Calculated properties

* a shorted capacitor of wurtzite Al0.67Sc0.33N (0001) between Mo(110) electrodes, 8 cation planes thick, ordered alloy with zigzag chains of the rarer cation, bcc Mo strained to fit the film, single domain, with Ga in place of all the outermost cations at its top interface, polarized toward the top interface, at the interface that the polarization points away from: r²SCAN+rVV10 (remark: not checked against measurements) Sc(film)–Mo(electrode) contacts per unit interface area 15.7 per nm², d_min(Sc_film–Mo_electrode) 2.75 Å, average length of interfacial contacts between Sc atoms of the film and Mo atoms of the electrode 3.29 Å